Computed values

GGA-PBEsol predicts that a (100) slab of Mn₂PrGe₂ in I4/mmm (3.9 Å film) has a work function of 4.04 eV.

HSEsol gives a (10-10) slab of Ni₃PdSc₄ in R-3m (6.5 Å film) a work function of 3.32 eV.

GGA-PBEsol predicts that a (001) slab of Al₃Ga₂Zr in C2/c (7.8 Å film) has a work function of 4.17 eV.

GGA-PBEsol gives a (110) slab of In₂ZnLa₃ in P4/mmm (10.6 Å film) a work function of 2.95 eV.

HSE predicts that the (11-20) surface of BaPdSbO6 in P312 (5.3 Å film) has a work function of 7.34 eV.

GGA-PBEsol gives a (100) slab of IrCaP in I4₁md (8.3 Å film) a work function of 3.34 eV.

GGA-PBEsol predicts that a (10-10) slab of Zr₂Si in P-62m (12.7 Å film) has a work function of 3.69 eV.

r²SCAN predicts that the (101) surface of Ti2Fe in I4/mmm (8.4 Å film) has a work function of 3.20 eV.

r2SCAN+SOC gives a (10-10) slab of RhSc₆As₂ in P-62m (19.0 Å film) a work function of 2.94 eV.

r2SCAN+rVV10 gives the (110) surface of Nb2Mo2CN3 in P2/m (12.7 Å film) a work function of 3.84 eV.

r²SCAN predicts that a (110) slab of Rh₃MnHf₄ in P4/mmm (11.4 Å film) has a work function of 4.20 eV.

optB88-vdW gives a (110) slab of SnCu₂Pd₂ in C2/m (10.1 Å film) a work function of 4.56 eV.